Simulation summary

Zn4Mg4SeTe7 (Pmm2, No. 25); B3LYP; bulk modulus 39 GPa
Rh2CoSe4 (Fd-3m, No. 227); PBEsol; bulk modulus 131 GPa
RhLuNaSb (Imm2, No. 44); PBEsol; bulk modulus 97 GPa
CaSr2I6 (C2/m, No. 12); PET-MAD-S 1.6+D3(BJ) (machine-learned potential); bulk modulus 12 GPa
Na2CsH2F (Immm, No. 71); PBEsol; bulk modulus 22 GPa
Ga2Cd2ZnLa2 (Cm, No. 8); r2SCAN; bulk modulus 62 GPa
PtFe8 (I4/mmm, No. 139); PBEsol; bulk modulus 183 GPa
Al2SiS (I-42d); LDA; bulk modulus 72 GPa
In2Au4Sb (R-3m, No. 166); PBEsol; bulk modulus 79 GPa
SnZnMgO4 (Imma, No. 74); rigid-ion Morse (force field); bulk modulus 146 GPa
Pb3STe2 (C2/m); r2SCAN; bulk modulus 47 GPa
MoNb3Ti2Si2 (C2, No. 5); PET-MAD-S 1.6 (machine-learned potential); bulk modulus 152 GPa
Fr2TlRhF6 (Fm-3m); PET-MAD-S 1.6 (machine-learned potential); bulk modulus 40 GPa
V2HfMoO8 (Cmm2); PBEsol; bulk modulus 243 GPa
PdMoTa2 (P4/mmm, No. 123); PBEsol; bulk modulus 231 GPa
Tb3Y2Ru2O12 (C2/m); SevenNet-l3i5 (machine-learned potential); bulk modulus 158 GPa
InNiPdY (F-43m, No. 216); PBEsol; bulk modulus 117 GPa
Ta3HfSi2 (Fmm2, No. 42); PET-OMAD-S (machine-learned potential); bulk modulus 176 GPa
Ti4GaSn (P-6m2); PET-OMAD-S (machine-learned potential); bulk modulus 123 GPa
Pd4Nb4Si3Ge (Pm, No. 6); PET-OMat-S (machine-learned potential); bulk modulus 186 GPa
CsKIn3 (I4/mmm); PBEsol; bulk modulus 19 GPa
Ba3La3AsP2Se3 (Cm); HSE06; bulk modulus 53 GPa
AlLa3O (Pm-3m, No. 221); PBEsol; bulk modulus 74 GPa
SnZr4C2Se (P-6m2, No. 187); PBEsol; bulk modulus 149 GPa
Ti3Mo2Si3C8 (P3m1); PET-OMAD-S (machine-learned potential); bulk modulus 189 GPa
MnFe4Ni (Amm2); MEAM (force field); bulk modulus 166 GPa
Sc4AsSe4 (I4/m, No. 87); MACE-MPA-0 (machine-learned potential); bulk modulus 53 GPa
Ni5PdMn4 (Pmmm, No. 47); r2SCAN (remark: doubtful: it relaxed to a cell whose proportions differ from the given one's by over 8%); bulk modulus 158 GPa
Co5Sb4 (I4/m, No. 87); SevenNet-l3i5 (machine-learned potential); bulk modulus 87 GPa
L10 FeNi (P4/mmm); MACE-MPA-0 (machine-learned potential); bulk modulus 180 GPa
CaMg5AlGa (C2/c); PET-OMat-S (machine-learned potential); bulk modulus 37 GPa
AgPdO2 (P2/m, No. 10); PBEsol; bulk modulus 137 GPa